Calculated properties

Task: estimate the harmonic transition-state theory on rev-vdW-DF2 result for the reaction HCOOH* → CHOH* + O* on Mo(110) precovered with 8.9 Cl per nm² (1.12 nm² cell) (remark: this method missed its lab check on clean surfaces' barriers; the layer rearranges into a higher form than its reference, and a lower one may exist).
Answer: log10 k_fwd (s⁻¹) at 200 °C 5.0, log10 k_fwd (s⁻¹) at 300 °C 5.9, log10 k_fwd (s⁻¹) at 400 °C 6.5 and lg(k_rev/s⁻¹) at 300 °C, site-normalised, unit coverages 3.5

Q: What does harmonic transition-state theory on optB88-vdW//rev-vdW-DF2 give for splitting of CH2CH* into co-products CH2* and CH* on the (110) face of tungsten (remark: the same calculation in rev-vdW-DF2 missed its lab check on barriers)?
A: The log10 k_fwd (s⁻¹) at 200 °C is 4.8, the log10 k_fwd (s⁻¹) at 300 °C is 6.3, the log10 k_fwd (s⁻¹) at 400 °C is 7.4 and the lg(k_rev/s⁻¹) at 300 °C, site-normalised, unit coverages is -0.2.